Formula	Case	Method	Remark	Mean length of the bonds involved in the stretch [Å]
OH-terminated α-cristobalite SiO2(101) with 4.9 single Si-OH groups per nm²	band of the O-H stretch of weakly hydrogen-bonded OH bonded to Si (one mode per cell) at the reacting site after the step O-HfCl3* + Me2NNH2 → O-HfCl2(NHNMe2)* + HCl (earlier: HfCl4 binds at O-H and loses Cl as HCl), supercell cross-section 1.6 nm²	rev-vdW-DF2	the product may have lower forms	0.974